Computed values

At the r2SCAN level, Al<sub>2</sub>CaMgN<sub>6</sub>Si<sub>2</sub> (#7) shows a bulk elastic modulus of 186 GPa.
At the r2SCAN level, B<sub>4</sub>Nb<sub>3</sub>Re<sub>2</sub>Ti (#25) shows a bulk elastic modulus of 281 GPa.
At the r2SCAN level, VW (#65) shows a bulk elastic modulus of 255 GPa.
According to r2SCAN, Y10Pt5Sb (P4/nbm) has a bulk elastic modulus of 74 GPa.
According to r²SCAN+rVV10, PbSSe<sub>3</sub>Sr<sub>3</sub> (#221) has a bulk elastic modulus of 50 GPa.
At the r2SCAN level, Er<sub>2</sub>PbPt<sub>2</sub>Sm<sub>3</sub> (#121) shows a bulk elastic modulus of 65 GPa.
According to r2SCAN, Cu<sub>17</sub>IrP<sub>9</sub> (#119) has a bulk elastic modulus of 134 GPa.
According to r²SCAN+U, Mg15TiV4O20 (P21/m) has a bulk elastic modulus of 170 GPa.
At the r²SCAN+rVV10 level, AgCuPt<sub>2</sub> (#166) shows a bulk elastic modulus of 208 GPa.
At the r²SCAN+U level, AsBi<sub>7</sub>Ni<sub>4</sub>O<sub>24</sub> (#13) shows a bulk elastic modulus of 156 GPa.
According to r2SCAN, Ca<sub>2</sub>Hf<sub>2</sub>Lu<sub>6</sub>Te<sub>15</sub> (#2) has a bulk elastic modulus of 24 GPa.
At the PBEsol level, AlSc<sub>3</sub> (#194) shows a bulk elastic modulus of 68 GPa.
According to r2SCAN, CoFeNi<sub>2</sub> (#123) has a bulk elastic modulus of 210 GPa.
According to r2SCAN, KMo<sub>2</sub>O<sub>4</sub> (#2) has a bulk elastic modulus of 92 GPa.
According to r2SCAN, Pd$_{6}$Cu$_{4}$Au$_{6}$B (#229) has a bulk elastic modulus of 165 GPa.
At the r2SCAN level, NbVO5 (Pnma) shows a bulk elastic modulus of 115 GPa.
According to r2SCAN, AgO<sub>12</sub>Sr<sub>4</sub>Ta<sub>3</sub> (#14) has a bulk elastic modulus of 146 GPa.
At the r²SCAN+U+rVV10 level, Co<sub>5</sub>K<sub>3</sub>O<sub>10</sub> (#20) shows a bulk elastic modulus of 110 GPa.
At the r2SCAN level, B<sub>2</sub>Ca<sub>3</sub>N<sub>4</sub> (#64) shows a bulk elastic modulus of 93 GPa.
At the r²SCAN+rVV10 level, CdO<sub>3</sub>Zn<sub>2</sub> (#160) shows a bulk elastic modulus of 138 GPa.
According to r2SCAN, NaNbS<sub>2</sub> (#194) has a bulk elastic modulus of 83 GPa.
According to PBEsol, C<sub>3</sub>Cr<sub>4</sub>N (#187) has a bulk elastic modulus of 380 GPa.
According to r2SCAN, Th2Cu3Ag (P6/mmm) has a bulk elastic modulus of 98 GPa.
At the r2SCAN level, RbSnP (P63mc) shows a bulk elastic modulus of 31 GPa.